Computed values

MgMn2Hg2Te5 (magnesium manganese mercury telluride) (Cm) was studied in PET-OMat-S (machine-learned potential), where its compression modulus equals 36 GPa. ZrNbC (zirconium niobium carbide) (P-3m1) (at 10 GPa) was studied in HSE06, where its electronic density of states near the Fermi level (within about 0.4 eV) equals 0.404 states/eV per atom. Fe5Co4Ni intermetallic (P4/m) was studied in MEAM (force field), where its elastic stiffness coefficient c44 equals 152.9 GPa, its Hill-averaged Poisson ratio equals 0.344, its longitudinal wave velocity of the polycrystalline aggregate equals 6.104 km/s, its speed of sound (shear waves, polycrystal) equals 2.976 km/s and its elastic Debye temperature θD equals 439.3 K. In the lab, unstrained CuCl (F-43m) shows a band gap of 3.4 eV (0 K). CuCl (copper chloride) (F-43m) (in the CuBr lattice) was studied in GW (G₀W₀@PBE), where its theoretical electronic band gap equals 1.05 eV. Within MACE-MPA-0 (machine-learned potential), DyCuPb (F-43m) is found to have a lowest optical phonon frequency at Γ (imaginary shown as negative) of 110.4 cm-1. Mg2Hg2SSe3 (R3m) (-1.5% uniaxial strain along [1-100]) was studied in HSE06, where its theoretical electronic band gap equals 0.90 eV. Within HSE06, Be2Cd2SSe4Zn (P1) (ordered Cm structure with 42% unlike-atom pairs) is found to have a theoretical electronic band gap of 2.56 eV. HgGaBr4 (mercury gallium bromide) (P-1) (biaxially strained by +3% in the (001) plane) was studied in rev-vdW-DF2, where its mean atomic volume equals 32.6 A^3/atom.